Simulation summary

According to DFT (LDA), C2SiTa in P63mc (-2.25% uniaxial strain along [1-100]) has a computed bandgap energy of 0.00 eV.
According to DFT (PBEsol), As2Cr2I2V in C2/m (+2% biaxial strain in the (001) plane, other dimensions held) has a computed bandgap energy of 0.00 eV.
According to HSE06@PBE, wurtzite CdSe in P63mc (+1.6% biaxial strain in the (11-20) plane) has a computed bandgap energy of 1.29 eV. Experiment gives unstrained CdSe (α, P63mc) a band gap of 1.74 eV (298 K).
According to DFT (PBE), AuCuSn8 in C222 (+1.6% uniaxial strain along [010], other dimensions held) has a computed bandgap energy of 0.00 eV.
At the DFT (PBE) level, B2 CoHf in Pm-3m (at 4 GPa) (remark: not the ground state) shows a computed bandgap energy of 0.00 eV.
At the hybrid DFT (HSE06) level, MgZnO2 in Cmmm (started as Cmmm (form 1)) shows a computed bandgap energy of 3.63 eV. As measured, Mg0.5Zn0.5O (alloy) has a band gap of 4.5 eV (film).
At the PBEsol0 level, ordered RuGe0.25Si0.75 in R3 (remark: doubtful: the step to a band edge, which was taken from another method's bands, may not hold here) shows a computed bandgap energy of 1.28 eV.
At the DFT (PBE) level, Br3CsV in P63/mmc (+1.5% biaxial strain in the (10-10) plane) (remark: not the ground state) shows a computed bandgap energy of 0.76 eV.
According to optB88-vdW, NbO2 in P63/mmc has a computed bandgap energy of 0.00 eV. In experiments on NbO2 (I41/a), the band gap is 0.88 eV.
According to PBE+U, CuInO8W2 in P2 has a computed bandgap energy of 0.95 eV.
According to DFT (r2SCAN), Ba3Sn2RuO9 in P-3m1 has a computed bandgap energy of 0.00 eV.
At the r2SCAN+rVV10 level, IrP4 in Immm shows a computed bandgap energy of 0.00 eV.
At the DFT (r2SCAN) level, TiS in P63/mmc (+1.6% uniaxial strain along [0001]) shows a computed bandgap energy of 0.00 eV.
According to DFT (r2SCAN), ZrPt2NiGe4 in Pm (+2% uniaxial strain along [010]) has a computed bandgap energy of 0.00 eV.
According to BLYP, a sheet of ordered W0.5Mo0.5Te2 has a computed bandgap energy of 1.17 eV.
According to HSE06@PBE, Ga2Al2P3As in Amm2 (-2.4% uniaxial strain along [010]) has a computed bandgap energy of 1.93 eV.